{"formula": "Au7Ni", "sg": "I4/mmm, no. 139", "xc": "HISS", "DOS within ~0.2 eV of EF [states/eV per atom]": 0.304}
{"formula": "epsilon-indium(II) selenide", "case": "+3.6% axial strain in the [11-20] direction", "xc": "MACE-MPA-0+D3(BJ) (machine-learned potential)", "atomic volume [Å3/atom]": 30.6}
{"formula": "rhombohedral dibismuth tritelluride", "case": "+0.8% axial strain in the [0001] direction", "xc": "r²SCAN+D3(BJ)", "me* [m_0]": 0.13, "expt.": "unstrained Bi2Te3 (tetradymite, R-3m): electron mass 0.58 m_e (density-of-states)"}
{"formula": "Ni2Se3", "sg": "R-3, no. 148", "xc": "MS-PBEl", "remark": "doubtful: it includes the strain energy of another functional's geometry", "formation energy from the elements [eV atom⁻¹]": -0.22}
{"formula": "NiCo4Ge2", "sg": "R-3m, no. 166", "case": "-0.75% equibiaxial strain in (0001)", "xc": "BEEF-vdW", "magnetic moment per atom [μ_B/atom]": 0.29}
{"formula": "FePd2Ni5", "sg": "I4/mmm, no. 139", "case": "at a pressure of 1.5 GPa", "xc": "PBEsol+DMFT", "theoretical bandgap energy [eV]": 0.00}
{"formula": "Sr4CuAg3Zn2", "sg": "Cm, no. 8", "case": "+2% equibiaxial strain in (001)", "xc": "PET-OMat-S (machine-learned potential)", "strain energy [meV atom⁻¹]": 3.318, "average in-plane normal stress (+ tensile, − compressive) [GPa]": 0.956}
{"formula": "Cu3GeS4", "sg": "Pmn21", "case": "on the lattice of Ag3GeS4", "xc": "DFT-PBEsol", "DOS within ~0.4 eV of EF [states/eV per atom]": 0.671}
{"formula": "ordered AlAs0.25Sb0.75", "sg": "Amm2, no. 38", "xc": "PBE0", "remark": "doubtful: it includes the strain energy of another functional's geometry", "configurational energy (I-42m ordering taken as zero) [meV atom⁻¹]": 13.53}
{"formula": "tungsten(IV) sulfide (WS2)", "sg": "P-6m2, no. 187", "case": "at a pressure of 3 GPa", "xc": "HSE06+D3", "unit cell dimension a [angstrom]": 3.118, "lattice parameter c [angstrom]": 6.500, "mass per unit volume [g/cm³]": 7.525, "average nearest-neighbor distance ⟨dNN⟩ [angstrom]": 2.382, "shortest W–neighbor distance in the first coordination shell [angstrom]": 2.382, "d_max from W to its first coordination shell [angstrom]": 2.382, "expt.": "WS2 (C7, P63/mmc) at ambient pressure: density 7.5 g/cm³"}
{"formula": "Ag3PS4", "sg": "I-42m", "xc": "PET-OMat-S (machine-learned potential)", "formation energy from the elements [eV atom⁻¹]": -0.19}
{"formula": "LaAlO", "sg": "P4/nmm, no. 129", "case": "+1% equibiaxial strain in (001)", "xc": "OFR2", "DOS within ~0.2 eV of EF [states/eV per atom]": 0.535, "strain energy [meV atom⁻¹]": 0.895, "average in-plane normal stress (+ tensile, − compressive) [GPa]": 1.110}
{"formula": "Tl2CdPbS4", "sg": "I-42m", "xc": "TM", "atomic volume [Å3/atom]": 25.1}
{"formula": "LaAuO2", "sg": "P2/c", "xc": "DFT-HSE06", "formation energy from the elements [eV atom⁻¹]": -2.25}
{"formula": "Co2NiGa3", "sg": "P4/mmm, no. 123", "xc": "MACE-MPA-0 (machine-learned potential)", "remark": "doubtful: it relaxed to a cell whose proportions differ from the given one's by over 8%", "bulk modulus B [GPa]": 168}
{"formula": "scandium orthoaluminate (ScAlO3)", "sg": "P21/m, no. 11", "xc": "r²SCAN+D3(BJ)", "remark": "doubtful", "mh* (harmonic average over directions) [m_0]": 2.259}
{"formula": "C8H18N2Te4", "sg": "C2/m, no. 12", "case": "at a pressure of 2 GPa", "xc": "DFT (LDA)", "me* [m_0]": 1.02}
{"formula": "Sr3Sc4O9", "sg": "R3, no. 146", "xc": "DFT-r2SCAN", "atomic volume [Å3/atom]": 13.8}
{"formula": "Lu3NbO7", "sg": "Pnma, no. 62", "case": "in the unit cell of La3NbO7", "xc": "DFT-r2SCAN", "wavenumber of the lowest-lying optical phonon at the Brillouin zone centre (negative if imaginary) [1/cm]": -70.18}
{"formula": "GeBi2Sb2Se7", "sg": "P-3m1, no. 164", "xc": "LDA (VWN)", "theoretical minimum vertical band gap [eV]": 0.151}
{"formula": "CsNaLiSb", "sg": "P21/m", "xc": "DFT-HSE06", "me* [m_0]": 0.20}
{"formula": "O3-sodium cobalt oxide", "sg": "R-3m, no. 166", "case": "+1% axial strain in the [1-100] direction", "xc": "DFT-PBEsol", "remark": "doubtful", "static εr": 11.1}
{"formula": "MgPtNiIn", "sg": "F-43m, no. 216", "xc": "PBEsol+DMFT", "largest persistent d-electron local moment in the paramagnet [Bohr magnetons]": 0.143, "largest instantaneous d-electron local moment [Bohr magnetons]": 0.926, "effective mass enhancement": 1.311}
{"formula": "C30H12O4", "sg": "P-1, no. 2", "xc": "DFT (LDA)", "mh* (harmonic average over directions) [m_0]": 2.488}